At the hybrid DFT (HSE06) level, TiRu₆Si₅ (C2/m) shows a density of electronic states g(E) within roughly 0.4 eV on either side of the Fermi level of 0.091 states/eV per atom.
At the vdW-DF3-opt2 level, a neutral barium vacancy defect (8-fold site) in Ba₂AlTe₄ (P2₁/m) (cell size N_atoms = 28) (remark: doubtful: the cells may differ in a second way, such as a distortion that only some of them made, so their differences needn't come from the stated change) shows a density of electronic states g(E) within roughly 0.4 eV on either side of the Fermi level of 0.587 states/eV per atom.
According to r²SCAN-L, a substitutional gold impurity at the platinum site (site 1 of 4) in CoPt₄Ni₃Si₈ (Pm) (substitution level 1/8) has a density of electronic states g(E) within roughly 0.4 eV on either side of the Fermi level of 0.272 states/eV per atom.
At the vdW-DF3-opt2 level, Zr₃TaN₂ (Cmcm) shows a density of electronic states g(E) within roughly 0.4 eV on either side of the Fermi level of 0.459 states/eV per atom.
At the r²SCAN+SOC level, In5N2PAs2 (Cm) shows a density of electronic states g(E) within roughly 0.4 eV on either side of the Fermi level of 0.033 states/eV per atom.
According to DFT (PBEsol), a substitutional bromine impurity at the selenium site in NaCl-type cadmium selenide (substitution level 1/16) has a density of electronic states g(E) within roughly 0.4 eV on either side of the Fermi level of 0.081 states/eV per atom.
At the BEEF-vdW level, PdGa5 (I4/mcm) (remark: doubtful) shows a density of electronic states g(E) within roughly 0.4 eV on either side of the Fermi level of 0.258 states/eV per atom.
At the SG4 level, a substitutional antimony impurity at the sulfur site in Ti₂N₂S (P6₃/mmc) (substitution level 1/6) shows a density of electronic states g(E) within roughly 0.4 eV on either side of the Fermi level of 0.183 states/eV per atom.
According to MS0, Hf₃ScZn₂Al₆ (R3m) has a density of electronic states g(E) within roughly 0.4 eV on either side of the Fermi level of 0.521 states/eV per atom.
According to r²SCAN+rVV10, Mg substituting for Ru in RuAl6 (Cmcm) (1 in 4) has a density of electronic states g(E) within roughly 0.4 eV on either side of the Fermi level of 0.355 states/eV per atom.
At the HSE12 level, the neutral rhodium self-interstitial in Ba₅Rh₂Au (Fmmm) (cell size N_atoms = 32) shows a density of electronic states g(E) within roughly 0.4 eV on either side of the Fermi level of 0.471 states/eV per atom.
At the HSEsol level, a neutral chromium vacancy defect in Hf₂CrIn (P4/mmm) (cell size N_atoms = 32) shows a density of electronic states g(E) within roughly 0.4 eV on either side of the Fermi level of 0.419 states/eV per atom.
At the r²SCAN+SOC level, a neutral calcium vacancy defect (site 1 of 4) in Ca₆RhPt (Amm2) (cell size N_atoms = 24) shows a density of electronic states g(E) within roughly 0.4 eV on either side of the Fermi level of 0.575 states/eV per atom.
According to hybrid DFT (HSE06), a neutral tin vacancy defect (site 3 of 3) in Au₄Ga₃Sn₃ (P3m1) (cell size N_atoms = 40) has a density of electronic states g(E) within roughly 0.4 eV on either side of the Fermi level of 0.302 states/eV per atom.
At the AM05 level, a neutral Y-on-Ga antisite (next to 5 Ga) in YAuGa6 (P4/mmm) (32-atom cell) shows a density of electronic states g(E) within roughly 0.4 eV on either side of the Fermi level of 0.317 states/eV per atom.
According to DFT (r2SCAN), Ta₂MoVS₈ (Pmm2) has a density of electronic states g(E) within roughly 0.4 eV on either side of the Fermi level of 0.318 states/eV per atom, a spin polarisation near the Fermi level of -10.91 % and a maximum local spin moment of 1.300 Bohr magnetons.
According to GAM, CrRh5 (Amm2) has a density of electronic states g(E) within roughly 0.4 eV on either side of the Fermi level of 1.294 states/eV per atom.
At the r²SCAN+SOC level, a neutral In vacancy in MgTiPdIn (P4mm) (32-atom cell) shows a density of electronic states g(E) within roughly 0.4 eV on either side of the Fermi level of 0.777 states/eV per atom.
According to DFT (r2SCAN), a neutral palladium vacancy defect (next to 2 Ir and 10 Pd) in IrPd₇ (Fm3̄m) (cell size N_atoms = 32) has a density of electronic states g(E) within roughly 0.4 eV on either side of the Fermi level of 1.525 states/eV per atom.
At the DFT (PBEsol) level, CoPtO₃ (Cmmm) shows a density of electronic states g(E) within roughly 0.4 eV on either side of the Fermi level of 0.525 states/eV per atom, a spin polarisation near the Fermi level of -62.90 % and a maximum local spin moment of 2.388 Bohr magnetons.
According to DFT (PBEsol), Ti2Al5 (P-1) has a density of electronic states g(E) within roughly 0.4 eV on either side of the Fermi level of 0.604 states/eV per atom.
At the DFT (LDA) level, neutral antisite silicon on the tin sublattice (site 4 of 4) in Si₃GeSn₂ (P3m1) (cell size N_atoms = 36) shows a density of electronic states g(E) within roughly 0.4 eV on either side of the Fermi level of 0.182 states/eV per atom.
According to optPBE-vdW, neutral antisite calcium on the silver sublattice (site 1 of 3) in CaAg₆Al₆ (C2/m) (cell size N_atoms = 26) has a density of electronic states g(E) within roughly 0.4 eV on either side of the Fermi level of 0.279 states/eV per atom.
At the vdW-DF level, Co substituting for Si (site 2 of 2) in Pd2Si (P31m) (1 in 9) shows a density of electronic states g(E) within roughly 0.4 eV on either side of the Fermi level of 0.382 states/eV per atom, a spin polarisation near the Fermi level of -23.51 %, a total magnetization of the cell of 2.698 Bohr magnetons and a maximum local spin moment of 1.921 Bohr magnetons.
At the hybrid DFT (HSE06) level, a substitutional tin impurity at the aluminum site (next to 8 Al, 2 Mo and 2 Nb) in TaNbMoAl₉ (Fmm2) (substitution level 1/27) shows a density of electronic states g(E) within roughly 0.4 eV on either side of the Fermi level of 0.293 states/eV per atom.
According to hybrid DFT (HSE06), a neutral cobalt vacancy defect in copper cobaltite spinel (cell size N_atoms = 28) (remark: doubtful: the run may have ended in a false, metastable or unconverged electronic or spin state) has a density of electronic states g(E) within roughly 0.4 eV on either side of the Fermi level of 0.094 states/eV per atom and a spin polarisation near the Fermi level of -99.21 %.
According to HSE12s, a substitutional silicon impurity at the carbon site in Y₄CTe₂ (P1̄) (substitution level 1/5) has a density of electronic states g(E) within roughly 0.4 eV on either side of the Fermi level of 0.511 states/eV per atom.
According to HSEsol, BaZn2Al2Ga3 (Cm) has a density of electronic states g(E) within roughly 0.4 eV on either side of the Fermi level of 0.221 states/eV per atom.
According to DFT (r2SCAN), a substitutional phosphorus impurity at the tellurium site (site 2 of 7) in HfPd₃Te₇Se (P3m1) (substitution level 1/21) has a density of electronic states g(E) within roughly 0.4 eV on either side of the Fermi level of 0.413 states/eV per atom.
According to DFT (r2SCAN), Ba₂Au₄AgZn₃ (C222) has a density of electronic states g(E) within roughly 0.4 eV on either side of the Fermi level of 0.393 states/eV per atom.
According to DFT (r2SCAN), a substitutional silver impurity at the platinum site (site 2 of 3) in tetragonal Pt₃Al (P4/mbm) (substitution level 1/24) has a density of electronic states g(E) within roughly 0.4 eV on either side of the Fermi level of 0.469 states/eV per atom.
At the WC level, a substitutional gold impurity at the palladium site (12-fold site) in Pd₇SnP₂ (Fmmm) (substitution level 1/21) shows a density of electronic states g(E) within roughly 0.4 eV on either side of the Fermi level of 0.451 states/eV per atom.